compound; space group; case; method; remark; result
rhombohedral Bi2Te3; -; point defect Ni_Bi, with the pure elements as reservoirs; r2SCAN+rVV10 with HSE06 band edges; not checked against measurements; "E_form (E_F at midgap) 1.15 eV; defect charge state q (E_F at midgap) -1 e"
bare β-Ga2O3 (010) surface; -; "surface Ga atom (bonded to 5 O; 1.8 Å below the adsorbate-free surface's top heavy atom) beside reacted WF6 (split into F5W (on Ga and O) and F (on Ga)), coverage 0.73 per nm²"; r2SCAN on r2SCAN+rVV10 geometries; "the surface is metastable, as it has a lower form; other products may be lower"; "Bader charge on Ga in the ground state 1.96 e; Bader charge on core-ionised Ga, counting the hole's positive charge 2.35 e"
amorphous In-Ga-Zn oxide (In:Ga:Zn = 2:1:3); -; "Zn atom (bonded to 4 O; to 5 O without the defect; 3.64 Å from the defect) at interstitial H (charge -1; as H on metal; nearest metals Zn at 1.7 Å, Zn at 1.8 Å, Zn at 1.9 Å, Ga at 3.5 Å and In at 3.5 Å)"; HSE06 on r2SCAN geometries; "such values missed their lab check; a learned potential made the glass; usually not the lowest form at this charge; includes a lasting rearrangement of the glass"; ⁶⁷Zn NMR quadrupolar coupling parameter C_Q -22.7 MHz
alpha-Al2O3; R-3c; Mg on Al's site next to Zr on Al's site, charge +1, spin 1/2, about C1 symmetry, nucleus: Mg with 6 O at 1.89 to 2.37 Å, part of the defect, 2.37 Å from the atom with the most spin; r2SCAN on HSE06 geometries; the isotropic part lacks core polarization; "²⁵Mg Fermi contact term a_iso 1.67 MHz; b(²⁵Mg) = (A∥ − a)/2 -0.33 MHz"
second transition state in the aqueous oxidation of the Ge-Ge bond of GeH2(OH)-GeH3 (a cluster model of germanium) by peracetic acid with HF; -; "3 further explicit waters, etchant at 1 mol/L, its parts already together, multistep oxidation; at this point: Ge-O forms, Ge-Ge breaks, O-O breaks and 2 H transfers"; B3LYP-D4/C-PCM; -; "Ge–Ge_LG distance (LG: leaving group) 2.570 Å; imaginary frequency (absolute value) 499 cm^-1"
otherwise unpassivated GaN(10-10) surface; -; "reaction SiH4(g) + NH2* → NH(SiH3)* + H2(g) (exchange with a surface group; the molecule's Si atom gives one of its own H atoms to the leaving group, and takes the surface's) at a surface Ga atom, a neighbouring N bears H, 1.32 nm² cell"; r2SCAN+rVV10; "not checked against measurements; other bonds change too; the reference surface relaxed to a lower form; the surface rearranged as it relaxed"; "E(separated products) − E(separated reactants) -1.45 eV; reaction energy ΔE, separated reactants → adsorbed products (before desorption) -1.55 eV; desorption energy of the gaseous product 0.09 eV"
hydroxylated monoclinic ZrO2(-111), with 4.5 bridging OH per nm²; -; "surface Zr atom (bonded to 6 O, and to Cl of the adsorbate; 1.7 Å below the adsorbate-free surface's top heavy atom; one of 2 alike) beside intact adsorbed Si2Cl6, coverage 0.75 per nm²"; PBEsol ΔSCF on r2SCAN+rVV10 geometries; "its lab check passed, but had no case like this; partly dissociated, with a bond stretched by over 18%; a bond of the surface opens; less sure for a transition metal in a compound"; XPS chemical shift of Zr 3d5/2 from the substrate component 0.15 eV
a Ga vacancy near the interface of pseudomorphic Al0.5Ga0.5N on GaN(0001); -; 6.2 Å into the GaN from interface 1, the Ga face, (0001), of GaN against Al0.5Ga0.5N, at a site bonded to 4 N; hybrid DFT (HSE06); "one site in one model; the defect moves or rebonds away from this site; this method missed its lab check"; "(+4/+3) charge transition level above the VBM of GaN 0.18 eV; depth of the (+4/+3) level below the GaN conduction band minimum 3.03 eV; (+4/+3) charge transition level above the VBM of Al0.5Ga0.5N 0.65 eV; depth of the (+4/+3) level below the Al0.5Ga0.5N conduction band minimum 3.50 eV; (+3/0) charge transition level above the VBM of GaN 0.87 eV; depth of the (+3/0) level below the GaN conduction band minimum 2.34 eV"
Mg/Ti co-substituted AlN in the layered hexagonal phase, kept flat, with cation-site fractions of 16.7% and 16.7%, respectively; -; clamped to the wurtzite phase's (0001) plane at -3% biaxial strain, one quasi-random Al32Mg8Ti8N48 cell; r2SCAN+rVV10; not checked against measurements; energy referenced to the wurtzite film 499.2 meV per formula unit
reaction of WCl2F3 with HF to form WClF4 and HCl in the gas phase; -; -; ωB97X-D3(BJ); -; "length of the newly formed W–F bond in the first product 1.82 Å; W-F Mayer BO (bond formed, product 1) 1.09; q_W (Hirshfeld, product 1) 0.84 e; H-Cl distance (new bond, second product) 1.28 Å; MBO(H–Cl) for the new bond in the second product 0.99"
bare m-HfO2(-111) surface; -; C atom (bonded to 2 O and C, and to O of the surface) of intact adsorbed CF3COOH, coverage 0.76 per nm²; HSE06 ΔSCF on r2SCAN+rVV10 geometries; "its lab check passed, but had no case like this; at best metastable, as a reacted form is lower; a bond of the surface opens"; E_B(C 1s) (adsorbate-free surface E_vac = 0, calibrated to one experimental line) 295.03 eV
bare Pt(111); -; reaction AlMe3 → AlMe2* + Me* (dissociative adsorption), 1.07 nm² cell; r2SCAN+rVV10; "not checked against measurements; its electronic state is in doubt; other bonds change too"; energy of reaction, from isolated reactants to product -3.80 eV
prereaction complex for the ligand exchange Sn(CH3)4(g) + AlCl3(g) → Sn(CH3)3Cl(g) + Al(CH3)Cl2(g); -; singlet; PBE0-D3(BJ)//ωB97X-D3(BJ); not checked against measurements; 298 K enthalpy referenced to the isolated reactants -51.6 kJ/mol
W; Im-3m, No. 229; ordered substitutional alloy with Se occupying 1/16 of the W sites, neutral W15Se cell of symmetry Pm-3m; DFT (PBEsol); -; average lattice parameter a referred to the host unit cell 3.153 Å
Al8SbAs7; F-43m; Rh on Al's site, an ordered alloy, on the 16e site with 3 As + 1 Sb neighbours at a mean 2.49 Å; hybrid DFT (HSE06); -; "minimum Rh–As interatomic distance in charge state +1 2.39 Å; off-center displacement of Rh (charge state +1) 0.12 Å; minimum Rh–As interatomic distance in charge state 0 2.37 Å; off-center displacement of Rh (charge state 0) 0.26 Å; minimum Rh–As interatomic distance in charge state -1 2.39 Å; off-center displacement of Rh (charge state -1) 0.27 Å"
titanium silicide (Ti5Si3); P63/mcm, No. 193; Mg diffusing interstitially; PBEsol on r2SCAN geometries; not checked against measurements; "E_m along [001] 1.00 eV; upper bound on the 3D migration barrier 3.67 eV; formation energy of the highest transition state for Mg migration, referenced to bulk Mg 3.66 eV"